Calculated properties

We ran PET-MAD-S 1.6 (machine-learned potential) on hexagonal YZrCu2Sn2 [P-6m2, No. 187] and found that its modulus of rigidity (Hill average) is 43.21 GPa, its VRH Young's modulus is 111.0 GPa, its elastic stiffness constant C11 is 172.0 GPa, its elastic stiffness constant C12 is 66.16 GPa, its elastic stiffness constant C13 is 70.92 GPa and its elastic stiffness constant C33 is 80.37 GPa.

When monoclinic Pb5Si3 [Cm, No. 8] is calculated with PET-OMAD-S (machine-learned potential), the modulus of rigidity (Hill average) is 14.92 GPa, the VRH Young's modulus is 39.63 GPa, the νH is 0.328, the longitudinal wave speed cL in a polycrystal is 2.845 km/s, the transverse elastic wave velocity in the polycrystal is 1.439 km/s and the Debye temperature ΘD from the average sound velocity is 150.9 K.

When Ga6P3AsSb2 [P3m1] is calculated with PET-OMAD-S (machine-learned potential), the modulus of rigidity (Hill average) is 34.74 GPa, the VRH Young's modulus is 88.19 GPa, the elastic stiffness constant C11 is 113.5 GPa, the elastic stiffness constant C12 is 40.15 GPa, the elastic stiffness constant C13 is 34.41 GPa and the elastic stiffness constant C33 is 129.3 GPa.

When orthorhombic SrMgSe4 [I222, No. 23] is calculated with MACE-MPA-0 (machine-learned potential), the modulus of rigidity (Hill average) is 14.08 GPa, the VRH Young's modulus is 37.43 GPa, the νH is 0.329, the longitudinal wave speed cL in a polycrystal is 3.531 km/s, the transverse elastic wave velocity in the polycrystal is 1.782 km/s and the Debye temperature ΘD from the average sound velocity is 199.0 K.

When tetragonal Mg5PdSn [P4/mmm, No. 123] is calculated with PET-OMat-S (machine-learned potential), the modulus of rigidity (Hill average) is 25.66 GPa, the VRH Young's modulus is 66.16 GPa, the elastic stiffness constant C11 is 88.17 GPa, the elastic stiffness constant C12 is 26.72 GPa, the elastic stiffness constant C13 is 42.27 GPa and the elastic stiffness constant C33 is 72.42 GPa.

When rhombohedral RuCuAl2 [R3m, No. 160] is calculated with PET-OMat-S (machine-learned potential), the modulus of rigidity (Hill average) is 61.05 GPa, the VRH Young's modulus is 158.6 GPa, the elastic stiffness constant C11 is 202.7 GPa, the elastic stiffness constant C12 is 89.46 GPa, the elastic stiffness constant C13 is 86.77 GPa and the elastic stiffness constant C33 is 260.2 GPa.

We ran PET-MAD-S 1.6+D3(BJ) (machine-learned potential) on rhombohedral strontium hexafluorotitanate [R-3m, No. 166] and found that its modulus of rigidity (Hill average) is 25.45 GPa, its VRH Young's modulus is 67.94 GPa, its elastic stiffness constant C11 is 106.5 GPa, its elastic stiffness constant C12 is 64.71 GPa, its elastic stiffness constant C13 is 33.77 GPa and its elastic stiffness constant C33 is 139.2 GPa.

When cubic Sr3CeHg4 [Im-3m, No. 229] is calculated with PET-OMat-S (machine-learned potential), the modulus of rigidity (Hill average) is 18.65 GPa, the VRH Young's modulus is 47.16 GPa, the highest Gamma-point phonon wavenumber of the calculated cell is 115.5 cm-1, the mixing enthalpy with respect to Pm-3m CeHg and Pm-3m SrHg is 15.16 meV atom⁻¹, the νH is 0.264 and the longitudinal wave speed cL in a polycrystal is 2.698 km/s.

When Pb5S4Se [I4/mmm] is calculated with DFT (PBEsol), the modulus of rigidity (Hill average) is 32.21 GPa, the VRH Young's modulus is 81.62 GPa, the elastic stiffness constant C11 is 99.58 GPa, the elastic stiffness constant C12 is 60.79 GPa and the elastic stiffness constant C13 is 14.79 GPa.

When rhombohedral BaCuZn2 [R-3m, No. 166] is calculated with PET-OMAD-S (machine-learned potential), the modulus of rigidity (Hill average) is 18.21 GPa, the VRH Young's modulus is 48.33 GPa, the elastic stiffness constant C11 is 106.2 GPa, the elastic stiffness constant C12 is 43.46 GPa, the elastic stiffness constant C13 is 17.18 GPa and the elastic stiffness constant C33 is 69.44 GPa.

We ran PET-MAD-S 1.6 (machine-learned potential) on K5CuSbAs [R3m] and found that its modulus of rigidity (Hill average) is 9.63 GPa, its VRH Young's modulus is 24.72 GPa, its elastic stiffness constant C11 is 35.95 GPa, its elastic stiffness constant C12 is 14.99 GPa, its elastic stiffness constant C13 is 4.95 GPa and its elastic stiffness constant C33 is 49.89 GPa.

We ran PET-OMat-S (machine-learned potential) on monoclinic ZrTiW4Mo6 [C2/m, No. 12] and found that its modulus of rigidity (Hill average) is 88.69 GPa, its VRH Young's modulus is 235.9 GPa, its νH is 0.330, its longitudinal wave speed cL in a polycrystal is 5.328 km/s, its transverse elastic wave velocity in the polycrystal is 2.683 km/s and its Debye temperature ΘD from the average sound velocity is 353.4 K.

When rhombohedral ordered Hg0.8Cd0.2S [R3m, No. 160] is calculated with Stillinger-Weber (force field), the modulus of rigidity (Hill average) is 27.19 GPa, the VRH Young's modulus is 71.86 GPa, the elastic stiffness constant C11 is 106.6 GPa, the elastic stiffness constant C12 is 48.58 GPa, the elastic stiffness constant C13 is 45.54 GPa and the elastic stiffness constant C33 is 110.8 GPa.

When orthorhombic silica [C2221, No. 20] (at 2 GPa) is calculated with PET-OMAD-S (machine-learned potential), the modulus of rigidity (Hill average) is 31.87 GPa, the VRH Young's modulus is 71.08 GPa, the νH is 0.115, the longitudinal wave speed cL in a polycrystal is 5.532 km/s, the transverse elastic wave velocity in the polycrystal is 3.648 km/s and the Debye temperature ΘD from the average sound velocity is 494.6 K. When SiO2 (amorphous) at ambient pressure is measured, the shear modulus is 30 GPa (quartz fiber) and the Poisson's ratio is 0.17. When SiO2 (amorphous, fused quartz) at ambient pressure is measured, the Young's modulus is 73 GPa, the longitudinal speed of sound is 5968 m/s and the transverse speed of sound is 3765 m/s (293 K). When SiO2 (α-quartz, P3121) at ambient pressure is measured, the Debye temperature is 558 K (low-temperature limit).

When trigonal InGe2SbSe5 [P3m1, No. 156] is calculated with rVV10, the modulus of rigidity (Hill average) is 14.63 GPa, the VRH Young's modulus is 38.60 GPa, the elastic stiffness constant C11 is 71.78 GPa, the elastic stiffness constant C12 is 31.05 GPa, the elastic stiffness constant C13 is 24.01 GPa and the elastic stiffness constant C33 is 38.20 GPa.

We ran MACE-MPA-0 (machine-learned potential) on tetragonal ordered IrIn0.5Al0.5 [P4/mmm, No. 123] and found that its modulus of rigidity (Hill average) is 82.92 GPa, its VRH Young's modulus is 221.1 GPa, its elastic stiffness constant C11 is 373.9 GPa, its elastic stiffness constant C12 is 108.8 GPa, its elastic stiffness constant C13 is 184.8 GPa and its elastic stiffness constant C33 is 282.3 GPa.